Simulation summary

[r2SCAN+rVV10] La8Sb5As (space group I-4), 121Sb Mössbauer spectrum: ⟨δ⟩ relative to InSb = 1.28 mm/s
[r2SCAN] RhCoSb2 (space group Pmma, No. 51), 121Sb Mössbauer spectrum: ⟨δ⟩ relative to InSb = 1.03 mm/s
[r2SCAN+rVV10] Au2CuLa4Sb8 (space group I-42m, No. 121), 121Sb Mössbauer spectrum: ⟨δ⟩ relative to InSb = -0.31 mm/s
[r2SCAN] CuPd3Sr2Sb4 (space group P-4m2, No. 115), 121Sb Mössbauer spectrum: ⟨δ⟩ relative to InSb = 0.25 mm/s
[r2SCAN+rVV10] Ag2K3CsSb2 (space group Pm, No. 6), 121Sb Mössbauer spectrum: ⟨δ⟩ relative to InSb = 1.07 mm/s
[r2SCAN+rVV10] Sb3Br2F16 (space group C2/c), 121Sb Mössbauer spectrum: ⟨δ⟩ relative to InSb = 9.45 mm/s
[r2SCAN] FeTi10Sb5 (space group I422, No. 97), 121Sb Mössbauer spectrum: ⟨δ⟩ relative to InSb = 2.34 mm/s
[r2SCAN+rVV10] Y6Sb3As2Te (space group C2/m, No. 12), 121Sb Mössbauer spectrum: ⟨δ⟩ relative to InSb = 1.55 mm/s
[r2SCAN] Rh3Ta2MgSb3 (space group Cc, No. 9), 121Sb Mössbauer spectrum: ⟨δ⟩ relative to InSb = 2.64 mm/s
[r2SCAN+rVV10] GaSmSb2 (space group C222_1, No. 20), 121Sb Mössbauer spectrum: ⟨δ⟩ relative to InSb = -0.15 mm/s
[r2SCAN] Rh4MgLa2Sb3 (space group P-4m2, No. 115), 121Sb Mössbauer spectrum: ⟨δ⟩ relative to InSb = 2.25 mm/s
[r2SCAN+rVV10] AgSrSb (space group P-62m, No. 189), 121Sb Mössbauer spectrum: ⟨δ⟩ relative to InSb = 1.10 mm/s
[r2SCAN] Ir4La2GeSb3 (space group P-4m2, No. 115), 121Sb Mössbauer spectrum: ⟨δ⟩ relative to InSb = 2.56 mm/s
[r2SCAN+rVV10] GaBaSb3 (space group Cc, No. 9), 121Sb Mössbauer spectrum: ⟨δ⟩ relative to InSb = -1.16 mm/s
[r2SCAN+rVV10] RbSb2F7 (space group P2_1/c, No. 14), 121Sb Mössbauer spectrum: ⟨δ⟩ relative to InSb = -6.40 mm/s
[r2SCAN] ZnZrSb2 (space group Amm2, No. 38), 121Sb Mössbauer spectrum: ⟨δ⟩ relative to InSb = -0.09 mm/s
[r2SCAN+rVV10] Rb2Sb4S7 (space group P2_1/c, No. 14), 121Sb Mössbauer spectrum: ⟨δ⟩ relative to InSb = -3.96 mm/s
[r2SCAN+rVV10] ZnBa2Sb2 (space group Cmc2_1, No. 36), 121Sb Mössbauer spectrum: ⟨δ⟩ relative to InSb = 0.83 mm/s
[r2SCAN+rVV10] Al2Ca5Sb6 (space group Pbam, No. 55), 121Sb Mössbauer spectrum: ⟨δ⟩ relative to InSb = 0.93 mm/s
[r2SCAN+rVV10] Ca3SbP (space group Cm, No. 8), 121Sb Mössbauer spectrum: ⟨δ⟩ relative to InSb = 1.55 mm/s
[r2SCAN+rVV10] La6Sb3TeSe2 (space group C2/m, No. 12), 121Sb Mössbauer spectrum: ⟨δ⟩ relative to InSb = 1.19 mm/s
[r2SCAN] AgPdSrSb2 (space group P4/nmm, No. 129), 121Sb Mössbauer spectrum: ⟨δ⟩ relative to InSb = 0.10 mm/s
[r2SCAN] Pd3NiSr2Sb4 (space group P-4m2, No. 115), 121Sb Mössbauer spectrum: ⟨δ⟩ relative to InSb = 0.35 mm/s
[r2SCAN+rVV10] PbBaCs2Sb2 (space group Pmc2_1, No. 26), 121Sb Mössbauer spectrum: ⟨δ⟩ relative to InSb = 0.27 mm/s
[r2SCAN+rVV10] BiPd3Sr2Sb4 (space group P-4m2, No. 115), 121Sb Mössbauer spectrum: ⟨δ⟩ relative to InSb = -0.14 mm/s
[r2SCAN] Pt3IrLa2Sb4 (space group P-4m2, No. 115), 121Sb Mössbauer spectrum: ⟨δ⟩ relative to InSb = 1.03 mm/s
[r2SCAN+rVV10] Sr3Ir2Sb4 (space group C2/m), 121Sb Mössbauer spectrum: ⟨δ⟩ relative to InSb = 0.31 mm/s
[r2SCAN] NiFe3Sb12 (space group R-3, No. 148), 121Sb Mössbauer spectrum: ⟨δ⟩ relative to InSb = -0.77 mm/s
[r2SCAN+rVV10] Y4Sb2AsSe (space group P2/m, No. 10), 121Sb Mössbauer spectrum: ⟨δ⟩ relative to InSb = 1.60 mm/s
[r2SCAN+rVV10] La2ScZrSb4 (space group P2/m), 121Sb Mössbauer spectrum: ⟨δ⟩ relative to InSb = 1.20 mm/s
[r2SCAN] CoYSb2 (space group P4/nmm, No. 129), 121Sb Mössbauer spectrum: ⟨δ⟩ relative to InSb = 0.17 mm/s
[r2SCAN+rVV10] GaCa11Sb9 (space group Iba2, No. 45), 121Sb Mössbauer spectrum: ⟨δ⟩ relative to InSb = 0.94 mm/s